A 2D sheet of CaS2C2O6F6 in R-3, #148 (1 layer) was studied in HSE06+D3 (remark: doubtful: two programs disagree under rVV10), where its electron affinity equals 0.84 eV. the AgKC2 (110) surface in P4/mmm, #123 (9.0 Å film) was studied in r2SCAN, where its electron affinity equals 2.60 eV. The (010) surface of GaAl2As3 in Cmc21 (10.4 Å film) was studied in PBEsol, where its electron affinity equals 3.98 eV. the BiInTe (010) surface in Pnma, #62 (6.7 Å film) was studied in PBEsol, where its electron affinity equals 4.05 eV.